DFT results

HSE06 predicts that a silicon–oxygen defect pair (Si_C–O_i) in 4H-CSi (on the quasi-cubic site of C, net spin 1 μB at charge +3 and 0 μB at charge +2) (remark: one charge is never the lowest (negative U); such barriers missed their lab check, and real ones can be far lower) has a classical hole-capture energy barrier from the crossing of the configuration-coordinate curves, initial charge +2 of 0.09 eV and a non-radiative hole-capture barrier by Marcus theory, starting from charge state +2 of 0.09 eV.
r2SCAN gives a Zn atom (bonded to 3 O; 3.62 Å from the defect) at an O vacancy holding one H (charge +1; as H on metal; the missing O was bonded to 2 Ga and 1 Zn; nearest metals Ga at 1.7 Å, Zn at 2.1 Å, Ga at 2.4 Å, Zn at 3.5 Å and Zn at 3.6 Å) in amorphous In-Ga-Zn oxide (In:Ga:Zn = 1:1:2) (remark: such values missed their lab check; a learned potential made the glass) a ⁶⁷Zn NQCC (C_Q) of 53.6 MHz and an EFG asymmetry parameter η of 0.15.
PBEsol on HSE06 geometries predicts that a carbon–hydrogen defect pair (C_B–H_i) in cubic BN (charge -1, spin 1/2, about Cs symmetry, nucleus: B with 4 N at 1.49 to 1.59 Å, 2.38 Å from the atom with the most spin) (remark: this charge is never the stable one) has an isotropic hyperfine parameter a for ¹¹B of 3.35 MHz, a b(¹¹B) (A∥ = a + 2b) of 1.61 MHz, an e²qQ/h for ¹¹B of -0.82 MHz and a N↑ − N↓ in the atom's Voronoi cell of 0.006 electrons.
rev-vdW-DF2 gives the reaction cyclo[C(CH2O)CHCHCHCH]* → cyclo[C(CHO)CHCHCHCH]* + H* on Rh(100) (remark: not checked against measurements) a surface reaction energy ΔE, each adsorbate in its own cell of -0.20 eV.
harmonic transition-state theory on optB88-vdW//rev-vdW-DF2 gives the reaction Cu(P(CH3)3)(Cp)* → Cu(Cp)* + P(CH3)3* on Al-terminated θ-CuAl2(001) precovered with 15.9 Al per nm² (1.83 nm² cell) (remark: the same calculation in rev-vdW-DF2 missed its lab check on clean surfaces' barriers; an adsorbed state may be short-lived; may be too fast, as any rise to the separated fragments isn't counted) a log10(k1/s⁻¹), forward step, T = 200 °C of 8.9, a log10(k1/s⁻¹), forward step, T = 300 °C of 9.6 and a log10(k1/s⁻¹), forward step, T = 400 °C of 10.1.
r2SCAN+rVV10 predicts that the reaction AlBr2* + F* + HBr(g) → AlBr3* + HF(g) at a top Al atom (originally bonded to 5 F) on α-AlF3(11-20) slab (1.39 nm² cell) (remark: not checked against measurements; a state may be metastable) has a ligand-uptake reaction energy of 0.65 eV.
B3LYP-D4/C-PCM with no outer waters predicts that [Ce(C2H3O2)2(H2O)6]²⁺ dissolved in water (bicapped square antiprismatic, singlet, ligand bound by 4 carboxyl O; ligand, in any protonation state: acetate) has an O–H bond length of the H with the most positive partial charge of 0.972 Å, a ZPVE of 646.7 kJ/mol and a co-ordination number of the cerium centre of 10.0.
optB88-vdW//rev-vdW-DF2 gives CO2* → CO* + O* on Al/Cu-terminated η2-CuAl(001) (axes b < c < a) (remark: not checked against measurements) a surface reaction energy ΔE, each adsorbate in its own cell of 0.16 eV.
HISS predicts that an As-site vacancy near the interface of Al2O3 atop As-terminated In0.5Ga0.5As(001) (3.8 Å into the In0.5Ga0.5As from interface 1, the upper As-terminated (001) face of In0.5Ga0.5As against Al2O3, at a site bonded to 2 Ga + 2 In) (remark: one site in one model; shallow levels aren't counted; the defect moves or rebonds away from this site; includes a wider rearrangement of the stack) has a most stable defect charge state with the Fermi energy at the valence-band maximum of In0.5Ga0.5As of 1 e and a thermodynamically stable charge state at EF = E_CBM in In0.5Ga0.5As of -3 e.
PBEsol + non-self-consistent spin-orbit coupling on rescaled r2SCAN geometries gives a suspended (010)-oriented film, 3.96 nm in thickness, of Si2Zr (Cmcm, no. 63) (26 atomic layers, both faces Si-terminated and cut 2.14 Å above the next Zr layer, 300 K, current along [001]) (remark: not checked against measurements) a ballistic-limit G/W of 19.3 G₀/nm, an area-normalized ballistic conductance of 0.380 ×10¹⁵ S/m², a Sharvin conductance per unit area relative to the bulk value of 1.01 and a σ/σ_bulk in the constant relaxation time approximation with τ = τ_bulk of 0.890.
r2SCAN+rVV10 gives the reaction Ga-O + NH3 → Ga-NH2 + H-O of one molecule with one Ga-O bond in glassy Ga2O3 (at one 1.79 Å bond picked for a low transition state and for a low product, with the attacked Ga bonded to 4 O, and the leaving O to 2 Ga at an angle of 103° to the bond, before the molecule comes) (remark: a learned potential made the glass) a net Bader charge of the gallium atom under attack of 1.90 e and a partial charge (Bader) on the leaving O of -1.23 e.
harmonic transition-state theory on rev-vdW-DF2 gives the reaction Mo((CH3)3CN)2(N(CH3)2)2* → Mo((CH3)3CN)2(N(CH3)2)* + N(CH3)2* on Mo(321) precovered with 16.2 B per nm² (1.67 nm² cell) (remark: this method missed its lab check on clean surfaces' barriers; an adsorbed state may be short-lived; may be too fast, as any rise to the separated fragments isn't counted) a log10(k1/s⁻¹), forward step, T = 200 °C of 11.2, a log10(k1/s⁻¹), forward step, T = 300 °C of 11.6 and a log10(k1/s⁻¹), forward step, T = 400 °C of 11.8.